Computed values

orthorhombic VMo6Cr (space group Cmmm, #65); GGA-PBEsol; bulk modulus 270 GPa
rhombohedral SrLa2SnO6 (space group R-3, #148); r²SCAN; bulk modulus 99 GPa
LiZrPd2 (space group P63/mmc); PET-OMAD-S (machine-learned potential); bulk modulus 120 GPa
monoclinic NiIrPt4Al8 (space group P2/m, #10); PET-OMat-S (machine-learned potential); bulk modulus 159 GPa